compound & system & theory & remark & net growth per cycle (GPC) of Al at 300 °C [atoms/nm²] & net growth per cycle (GPC) of Ti at 300 °C [atoms/nm²] & net growth per cycle (GPC) of Al at 400 °C [atoms/nm²] & net growth per cycle (GPC) of Ti at 400 °C [atoms/nm²] \\
\hline
thermal ALD of TiAl on Al-terminated γ-TiAl(110) from Ti(C6H6)2, then AlH3(N(CH3)3) & doses: 10 Pa for 2 s then 100 Pa for 10 s, with 5 s purges & a mean-field microkinetic model on r²SCAN+rVV10//rev-vdW-DF2 (worse than guessing on published processes) & this model missed its lab check; the model has no sink for the precursor's carbon, so any that stays limits growth; some by-products' volatility is assumed; saturation is unsure, as dense layers rebuild the surface; the slab's lower magnetic state isn't used; the cycles deposit an excess of the co-reactant's metal; the co-reactant alone keeps depositing its own metal & 98 & 0.00 & 4000 & 0.011 \\